bixbyite In2O3, zirconium replacing indium next to zinc replacing indium (Zr_In–Zn_In), charge +1, spin 1/2, on the In site with 6 O at a mean 2.19 Å and the In site with 6 O at a mean 2.19 Å, about C1 symmetry, nucleus: In with 6 O at 2.12 to 2.26 Å, 2.26 Å from the atom with the most spin by r2SCAN on HSE06 geometries (remark: the isotropic part lacks core polarization) -> ¹¹⁵In isotropic hyperfine constant -60.8 MHz, ¹¹⁵In dipolar hyperfine coupling T (A∥ = A_iso + 2T) -2.40 MHz